First-principles data

## triclinic CuICl2 [P-1]
r²SCAN+rVV10 results
magnitude of m_s(Cu) with SOC: 0.56 μ_B